HSE06 hybrid DFT run on Cd4 Mg1 S3 Te2 [I4̄m2], (100) facet, 4.3 Å thick layer finished: ionization energy = 5.92 eV
v2-sregTM run on lanthanum antimonide La₂Sb [P4/nmm], (101) facet, 8.2 Å thick layer finished: density of states within about 0.2 eV of the Fermi level = 1.313 states/eV per atom
r²SCAN+SOC run on Heusler ScPd₂Al [Fm3̄m], (110) facet, 8.9 Å thick layer (remark: doubtful) finished: density of states within about 0.2 eV of the Fermi level = 0.527 states/eV per atom
r2SCAN meta-GGA run on scandium nickel boride Sc₂Ni₆B [Fm3̄m], Al substituting for B, 1/4 substitution finished: lattice constant a = 7.601 Å, mean distance from the doped site to its 6 nearest neighbours = 2.271 Å, change in volume per atom = 3.688 %
HSE06 hybrid DFT run on OsGa2 [Fddd], (001) surface, 8.7 Å film (remark: doubtful: it includes the strain energy of another functional's geometry) finished: surface energy = 2.10 J/m2
r²SCAN+D3(BJ) run on copper mercury tin telluride Cu₂HgSnTe₄ [I4̄2m], Zr substituting for Hg, 1/4 substitution finished: substitution energy = -0.57 eV
DFT-LDA run on ZnGaNO [Pca21], Se substituting for N, 1 in 8 finished: calculated widest gap near the Fermi level = 1.097 eV, calculated gap between filled and empty levels = 0.000 eV
HSE06 hybrid DFT run on C1 N5 Ta5 W1 [Pm] finished: density of states within about 0.4 eV of the Fermi level = 0.110 states/eV per atom
r²SCAN+rVV10 run on scandium iridium oxide Sc₂IrO₆ [P4₂/mnm], neutral missing O atom (site 1 of 2), 36-site supercell finished: density of states within about 0.4 eV of the Fermi level = 0.598 states/eV per atom
DFT-LDA run on scandium manganese sulfide ScMnS₂ [P4/mmm] finished: net moment = 0.92 μB/atom
HSE06 hybrid DFT run on Rb4Hg2O [C2/m], (010) surface, 4.2 Å film (remark: doubtful: it includes the strain energy of another functional's geometry) finished: surface energy = 0.11 J/m2
DFT (PBEsol) run on Sc2FeRh5B2 [P4/mbm], Zr substituting for Sc, 1 in 8 finished: density of states within about 0.4 eV of the Fermi level = 0.486 states/eV per atom, spin polarisation near the Fermi level = -21.67 %, net spin moment of the cell = 16.6 μB, largest spin moment on one atom = 3.190 μB